DFT results

We ran r²SCAN on the (0001) Hg2Nb9N8 surface (R3m) and found that its surface energy σ is 0.59 J/m².
We ran r²SCAN on Sr2CuRuO6 (Cm) and found that its V/N is 11.9 Å³ per atom.
When the (130) Sr3SnSeS3 surface (Cm) is calculated with r²SCAN, the surface energy σ is 0.50 J/m².
We ran r²SCAN on CaH2 (Fm-3m) and found that its volumetric mass density is 1.76 g/cm³, its E_compound − E_competing phases is 27 meV atom⁻¹ and its cohesive energy E_c is 2.90 eV atom⁻¹. As measured, CaH2 (Pnma) has a cohesive energy of 2.75 eV per atom. As measured, CaH2 (distorted PbCl2 type, Pnma) has a density of 1.9 g/cm³.
We ran a hydrogen-like model (on r2SCAN's band mass) on Au_i in Zn4Ga3Al5O16 (P2) (remark: a hydrogen-like estimate) and found that its donor ionization energy is 0.05 eV.
We ran HSE on RbPt2IrSe6 (P6_3/mcm) and found that its calculated E_g is 1.86 eV.
We ran r2SCAN+rVV10 on Rb5Ce2GdS8 (C2/m) and found that its G is 21 GPa and its elastic modulus (E) is 53 GPa.
We ran r²SCAN on Ni7RhAs7Se8S (P1) and found that its calculated E_g is 0.00 eV.
We ran r²SCAN on Zn3Al6SiP4Se8 (I-42m) and found that its net spin moment is 0.00 μ_B/atom.
We ran r2SCAN+rVV10 on the (001) NbAs surface (I4_1md) and found that its surface energy σ is 2.39 J/m².
When Cs4Rb2MgV2PoO8 (I-4) is calculated with an optimally tuned hybrid (PBE-based), the tuned percentage of short-range HF exchange is 40.0 % and the spread of the WF selected for tuning is 4.12 Å².
When Rb3Ta5O14 (P-62m) is calculated with r²SCAN, the volumetric mass density is 7.05 g/cm³ and the cohesive energy E_c is 6.63 eV atom⁻¹.
We ran r²SCAN on Nd16O25 (R3) and found that its heat of formation is -3.49 eV atom⁻¹.
We ran r2SCAN+rVV10 on K2MgF4 (I4/mmm) and found that its calculated smallest direct band-gap energy E_g,dir is 7.66 eV.
We ran r2SCAN+rVV10 on PdHfF8 (C2/c) and found that its B_0 is 42 GPa.
We ran r2SCANh on ZnBe2Te3 (Cc) and found that its heat of formation is -0.53 eV atom⁻¹.
We ran r2SCAN+rVV10 on the (100) La6NiW2O13Cl5 surface (P-1) and found that its surface energy σ is 0.69 J/m².
We ran r2SCAN+rVV10 on BaCN2 (Pa-3) and found that its V/N is 18.5 Å³ per atom.
When interstitial H in BaZrO2Te (P4mm) is calculated with the study of a defect (r2SCAN, against HSE06's band edges), the defect formation energy for a midgap Fermi level, minimized over the allowed atomic chemical potentials is 0.96 eV.
When the (100) TlAgZnGeS4 surface (I-4) is calculated with r2SCAN+rVV10, the surface energy σ is 0.36 J/m².
We ran r²SCAN on the (21-30) Sc2PN surface (P6_3/mmc) and found that its surface energy σ is 1.22 J/m².
When Sc4Ge5Cl (Cmcm) is calculated with r2SCAN+rVV10, the G is 58 GPa and the elastic modulus (E) is 142 GPa.
We ran r²SCAN on CsRbTeCl2F4 (P-1) and found that its heat of formation is -2.28 eV atom⁻¹.
We ran r²SCAN on the (001) BaMg2Si2 surface (I4/mmm) and found that its surface energy σ is 0.83 J/m².
When ScZr6Pb2C6 (R-3m) is calculated with r²SCAN, the net spin moment is 0.00 μ_B/atom.
When MgAl2SiN4 (Pmn21) is calculated with r²SCAN, the volumetric mass density is 3.21 g/cm³, the E_compound − E_competing phases is 4 meV atom⁻¹ and the cohesive energy E_c is 5.59 eV atom⁻¹.
When the (100) TiFeOs2Al2 surface (Cmmm) is calculated with r²SCAN, the surface energy σ is 2.24 J/m².
We ran r2SCAN+rVV10 on Rb2HgCd2Te4 (I222) and found that its calculated smallest direct band-gap energy E_g,dir is 1.60 eV.
When the (0001) surface of Nb2Al2C (P-3m1) is calculated with the study of adsorption in HSE06+D4 (starting from r2SCAN's structures), the ΔE_ads of H (HSE06-D4) is -0.44 eV.
When Fe3As (Cmcm) is calculated with r²SCAN, the maximum atomic magnetic moment μ_max is 2.88 μ_B, the saturation magnetization is 1.79 T, the absolute value of the spin polarization at E_F is 15 % and the energy change from FM to the most stable non-FM ordering is 18 meV per magnetic atom.
We ran r2SCAN+rVV10 on GaAlS3 (P-3m1) and found that its V/N is 19.9 Å³ per atom.
When BaBeO2 (R-3c) is calculated with HSE, the calculated smallest direct band-gap energy E_g,dir is 5.23 eV and the calculated E_gap with SO coupling is 5.22 eV.